Calculated properties

| formula | case | method | remark | isotropic hyperfine parameter a(⁶⁹Ga) [MHz] | ⁶⁹Ga anisotropic hyperfine parameter b (A∥ = a + 2b) [MHz] |
|---|---|---|---|---|---|
| wurtzite gallium nitride | substitutional Li on the Ga site adjacent to substitutional Fe on the Ga site (Li$_\text{Ga}$–Fe$_\text{Ga}$), charge +1, spin 3, about Cs symmetry, nucleus: Ga with 4 N at 1.93 to 1.96 Å, 3.2 Å from the atom with the most spin, mean of 2 alike, the lower in isotropic coupling's size of 2 such | HSE06 | may be spin-contaminated; the isotropic part lacks core polarization | -11.2 | 1.07 |
| monoclinic gallium oxide | Ga self-interstitial adjacent to substitutional Ca on the Ga site (Ga$_\text{i}$–Ca$_\text{Ga}$), charge +1, spin 1/2, on the Ga site with 6 O at a mean 2.00 Å, about C1 symmetry, nucleus: Ga with 4 O at 1.86 to 1.93 Å and 1 Ga at 2.47 Å, part of the defect, 2.47 Å from the atom with the most spin | r²SCAN on HSE06 geometries | this charge is never the stable one; the isotropic part lacks core polarization; in a test radical the isotropic part was over 25% off the all-electron value | 1013 | 46.4 |